Computed values

ferric oxide (space group C2/m, monoclinic), ion: H, by: interstitial, directions: 1 by a learned potential (on structures that it relaxed and DFT didn't) -> MLFF-predicted migration energy E<sub>m</sub> of H_i along the easiest route 0.49 eV